First-principles data

tetragonal WSi2 (I4/mmm), +1.2% uniaxial strain along [110] / LAK / D(E) averaged from about 0.2 eV below to about 0.2 eV above E_F 0.065 states/eV per atom
cotunnite (PbCl2) (Pnma), +2.4% biaxial strain in the (010) plane / DFT-PBEsol / maximum distance from Pb to its first-shell neighbors 3.136 Å / out-of-plane strain normal to (010) -2.137 %
GeBiSbSe4, sheet, -1.2% biaxial strain in its plane / DFT (LDA) (remark: doubtful) / VBM depth below vacuum 5.7 eV
Sn2Cu3Ni3 (Amm2, orthorhombic) / DFT-PBEsol / a-axis length 4.246 Å / b 5.354 Å / c 9.192 Å / crystal density 9.603 g/cm³ / mean distance to the closest neighbouring atom 2.542 Å / shortest Cu–X distance (X in the first shell) 2.472 Å